Calculated properties

An Ir_i center in α-quartz O2Si (P3221) (charge +2, spin 1/2, about C1 symmetry, nucleus: O with 2 Si at 1.68 Å and 1 Ir at 2.01 Å, 2.01 Å from the atom with the most spin) was studied in DD-PBE0 on HSE06 geometries, where its ¹⁷O A_iso equals -1.62 MHz, its axial component of the ¹⁷O hyperfine tensor, (A∥ − A_iso)/2 equals -1.95 MHz, its ¹⁷O nuclear quadrupole coupling e²Qq/h equals 6.65 MHz and its local spin population from Voronoi analysis equals 0.013 electrons. the bond-breaking step Ir(CH2CHCH2)3* → Ir(CH2CHCH2)2(CH2CCH2)* + hydrogen adatom on iridium (211) with a preadsorbed CH2CHCH2 density of 2.2 nm⁻² (1.82 nm² of surface per periodic cell) was studied in harmonic transition-state theory on RPBE//rev-vdW-DF2 (remark: may be too fast, as any rise to the separated fragments isn't counted), where its log10 of the probability of reaction per impinging gas molecule at 300 °C, provided the layer does not block it equals -24.0. the reaction Ru(dmbd)(CO)3(g) + 2 HCHO(g) → Ru(s) + 3 C2H2(g) + 5 CO(g) + 4 H2(g) (dmbd: 2,3-dimethylbutadiene) was studied in ωB97M(2) with measured sublimation enthalpies (remark: the same calculation in ωB97M-V missed its lab check), where its enthalpy change of the reaction at 298 K equals 9.16 eV. Within PBEsol, a single adatom of Mg at a step of type A (square microfacet) on Rh(111) is found to have a nearest-neighbor Rh distance at the step foot of 2.66 Å, an atoms-in-molecules (Bader) charge at the step foot of 1.38 e and an absolute Hirshfeld spin moment at the foot of the step of 0.00 μ_B.